DFT results

formula, functional, remark, energy change on dissociation at 0 K [eV]
the gas-phase dissociation MoH(CO)2⁺ → MoH(CO) + CO⁺, ωB97M-V//ωB97X-D3(BJ), not checked against measurements; a ground state's spin is unsure, 8.45
reaction ZnFI⁺(g) → ZnI(g) + F⁺(g), ωB97M-V//ωB97X-D3(BJ), not checked against measurements, 12.43
gas-phase dissociation W(tBu)Cl5⁻ → WCl5 + tBu⁻, ωB97M-V//ωB97X-D3(BJ), not checked against measurements; far from the other functionals, 4.54
gas-phase dissociation GeMe2(vinyl)⁺ → GeMe2⁺ + C2H3, ωB97M-V//ωB97X-D3(BJ), not checked against measurements, 4.06